First-principles data

r2SCAN on HSE06 geometries gives C on B's site next to C on N's site in h-BN (space group P63/mmc) (at the measured lattice, charge +1, spin 1/2, about C2v symmetry, nucleus: N with 3 B at 1.43 to 1.46 Å, 2.57 Å from the atom with the most spin, mean of 2 alike) (remark: in a test radical the isotropic part was over 25% off the all-electron value) an isotropic ¹⁴N hyperfine coupling a of 1.58 MHz and an axial ¹⁴N hyperfine coupling b (A∥ = a + 2b) of 1.57 MHz.

HSE predicts that substitutional Pd on the Al site (Pd_{Al}) in AlN (charge +1, spin 1, about C3v symmetry, nucleus: N with 4 Al at 1.87 to 1.90 Å, 4.79 Å from the atom with the most spin, mean of 6 alike) has an isotropic ¹⁴N hyperfine coupling a of 1.13 MHz, an axial ¹⁴N hyperfine coupling b (A∥ = a + 2b) of 0.60 MHz, a quadrupole coupling eQVzz/h of ¹⁴N of -0.07 MHz, a net spin on the atom (in its Voronoi cell) of 0.020 electrons, a net s spin on the atom (in its PAW sphere) of 0.001 electrons and a net p spin on the atom (in its PAW sphere) of 0.015 electrons.

DD-PBE0 on HSE06 geometries gives a complex of substitutional In on the Ga site and a Ga vacancy (In_{Ga}–V_{Ga}) in GaN (charge -1, spin 1, about Cs symmetry, nucleus: N with 2 Ga at 1.85 Å and 1 In at 2.04 Å, 3.3 Å from the atom with the most spin) an isotropic ¹⁴N hyperfine coupling a of 8.42 MHz, an axial ¹⁴N hyperfine coupling b (A∥ = a + 2b) of 3.02 MHz, a quadrupole coupling eQVzz/h of ¹⁴N of -1.23 MHz and a net spin on the atom (in its Voronoi cell) of 0.130 electrons.

HSE predicts that a complex of substitutional P on the Si site and substitutional P on the Si site (P_{Si}–P_{Si}) in Si2N2O (space group Cmc21) (charge -1, spin 1/2, about C1 symmetry, nucleus: N with 2 Si at 1.71 to 1.74 Å and 1 P at 1.73 Å, 1.73 Å from the atom with the most spin) (remark: this charge is never the stable one) has an isotropic ¹⁴N hyperfine coupling a of 1.86 MHz, an axial ¹⁴N hyperfine coupling b (A∥ = a + 2b) of 3.17 MHz, a quadrupole coupling eQVzz/h of ¹⁴N of -2.58 MHz, a field-gradient asymmetry η of 0.51, a net spin on the atom (in its Voronoi cell) of 0.070 electrons and a net s spin on the atom (in its PAW sphere) of 0.001 electrons.

DD-PBE0 on HSE06 geometries gives a complex of substitutional N on the O site and substitutional N on the O site (N_{O}–N_{O}) in ZrSiO4 (space group I41/amd) (charge +1, spin 1/2, about C1 symmetry, nucleus: N with 1 N at 1.36 Å, 1 Si at 1.77 Å and 2 Zr at 2.25 to 2.43 Å, part of the defect, 1.36 Å from the atom with the most spin) (remark: a lower, rearranged state exists) an isotropic ¹⁴N hyperfine coupling a of 12.6 MHz, an axial ¹⁴N hyperfine coupling b (A∥ = a + 2b) of 12.8 MHz, a quadrupole coupling eQVzz/h of ¹⁴N of 4.10 MHz and a net spin on the atom (in its Voronoi cell) of 0.242 electrons.

PBEsol on HSE06 geometries predicts that a complex of substitutional N on the O site and substitutional N on the O site (N_{O}–N_{O}) in HfZrO4 (space group Pc) (polar orthorhombic phase, Hf and Zr in alternate (001) planes, charge +1, spin 1/2, on the O site with 1 Hf and 2 Zr at a mean 2.11 Å and the O site with 1 Hf and 2 Zr at a mean 2.11 Å, about C1 symmetry, nucleus: N with 1 N at 1.36 Å, 1 Zr at 2.06 Å and 1 Hf at 2.16 Å, part of the defect and with the most spin) has an isotropic ¹⁴N hyperfine coupling a of 11.0 MHz, an axial ¹⁴N hyperfine coupling b (A∥ = a + 2b) of 24.1 MHz, a quadrupole coupling eQVzz/h of ¹⁴N of -4.08 MHz and a net spin on the atom (in its Voronoi cell) of 0.493 electrons.

PBEsol on HSE06 geometries predicts that a complex of substitutional N on the O site and an Al vacancy (N_{O}–V_{Al}) in theta-Al2O3 (charge +3, spin 1/2, on the Al site with 4 O at a mean 1.77 Å and the O site with 3 Al at a mean 1.83 Å, about Cs symmetry, nucleus: N with 3 O at 1.32 to 1.34 Å, part of the defect and with the most spin) has an isotropic ¹⁴N hyperfine coupling a of 111 MHz, an axial ¹⁴N hyperfine coupling b (A∥ = a + 2b) of 26.9 MHz, a quadrupole coupling eQVzz/h of ¹⁴N of -5.94 MHz and a net spin on the atom (in its Voronoi cell) of 0.439 electrons.

PBEsol on HSE06 geometries gives a complex of substitutional N on the O site and substitutional Ti on the Hf site (N_{O}–Ti_{Hf}) in polar orthorhombic HfO2 (space group Pca21) (charge 0, spin 1/2, on the O site with 3 Hf at a mean 2.10 Å, about C1 symmetry, nucleus: N with 1 Ti at 1.94 Å and 2 Hf at 2.26 Å, part of the defect and with the most spin) (remark: this charge is never the stable one; the electron may be partly the host's own) an isotropic ¹⁴N hyperfine coupling a of 16.0 MHz, an axial ¹⁴N hyperfine coupling b (A∥ = a + 2b) of 32.5 MHz, a quadrupole coupling eQVzz/h of ¹⁴N of 5.14 MHz and a net spin on the atom (in its Voronoi cell) of 0.745 electrons.

r2SCAN on HSE06 geometries predicts that substitutional Hg on the Si site (Hg_{Si}) in β-Si3N4 (charge -1, spin 1/2, about Cs symmetry, nucleus: N with 3 Si at 1.73 to 1.74 Å, 2.58 Å from the atom with the most spin) (remark: in a test radical the isotropic part was over 25% off the all-electron value) has an isotropic ¹⁴N hyperfine coupling a of 10.4 MHz and an axial ¹⁴N hyperfine coupling b (A∥ = a + 2b) of 4.48 MHz.

HSE gives a complex of substitutional Al on the Si site and substitutional N on the O site (Al_{Si}–N_{O}) in HfSiO4 (space group I41/amd) (charge +1, spin 1/2, about C1 symmetry, nucleus: N with 1 O at 1.43 Å, 1 Al at 1.94 Å and 1 Hf at 2.15 Å, part of the defect and with the most spin) (remark: this charge is never the stable one) an isotropic ¹⁴N hyperfine coupling a of 37.3 MHz, an axial ¹⁴N hyperfine coupling b (A∥ = a + 2b) of 43.4 MHz, a quadrupole coupling eQVzz/h of ¹⁴N of -7.75 MHz, a field-gradient asymmetry η of 0.57, a net spin on the atom (in its Voronoi cell) of 0.834 electrons and a net s spin on the atom (in its PAW sphere) of 0.024 electrons.

r2SCAN on HSE06 geometries gives N on O's site next to a vacancy of O in rutile GeO2 (space group P42/mnm) (charge 0, spin 1/2, about C2v symmetry, nucleus: N with 3 Ge at 1.80 to 1.88 Å, part of the defect, 4.37 Å from the atom with the most spin) (remark: this charge is never the stable one; in a test radical the isotropic part was over 25% off the all-electron value) an isotropic ¹⁴N hyperfine coupling a of 47.6 MHz and an axial ¹⁴N hyperfine coupling b (A∥ = a + 2b) of 3.71 MHz.

DD-PBE0 on HSE06 geometries gives a complex of substitutional Ca on the Zr site and substitutional N on the O site (Ca_{Zr}–N_{O}) in monoclinic ZrO2 (space group P21/c) (charge +2, spin 1/2, on the O site with 3 Zr at a mean 2.09 Å, about C1 symmetry, nucleus: N with 2 O at 1.33 to 1.37 Å, 2 Zr at 2.48 to 2.58 Å and 1 Ca at 2.94 Å, part of the defect and with the most spin) an isotropic ¹⁴N hyperfine coupling a of 38.0 MHz, an axial ¹⁴N hyperfine coupling b (A∥ = a + 2b) of 39.6 MHz, a quadrupole coupling eQVzz/h of ¹⁴N of 4.90 MHz and a net spin on the atom (in its Voronoi cell) of 0.640 electrons.